With r2SCAN ΔSCF on r2SCAN+rVV10 geometries, we obtain for a surface Cu atom (bonded to H and 9 Cu, and to O of the adsorbate; 0.2 Å above the adsorbate-free surface's top heavy atom) beside the adsorbed product of the step OH* → O* + H* (earlier: OH is adsorbed alone) on pristine Cu(111) (adsorbed at a surface density of 1.14 × 10¹⁴ per cm²) (remark: the product may have lower forms) a core-level Cu 2p3/2 binding energy (from the Fermi level, calibrated to one measured line) of 932.46 eV, a core-level Cu 2p3/2 binding-energy shift (relative to the substrate's own line) of -0.34 eV, an initial-state part of the Cu 2p3/2 shift (relative to the substrate's own line) of -0.08 eV and a final-state (screening) part of the Cu 2p3/2 shift (relative to the substrate's own line) of -0.26 eV.